When the Cu-N pair (Cu on Mo's site and interstitial N) in Mo [Im-3m] (108-site supercell) is calculated with PBEsol on rescaled r2SCAN geometries (remark: not checked against measurements; the interaction reaches far, so further shells and periodic images may matter; only an order of magnitude, with no vibrational entropy), the log10 of the equilibrium association constant K = [XY]/([X][Y]) in dilute solution at 100 °C (pair and free-solute concentrations per host atom) is 10.9 and the log10 of the equilibrium association constant K = [XY]/([X][Y]) in dilute solution at 400 °C (pair and free-solute concentrations per host atom) is 6.2.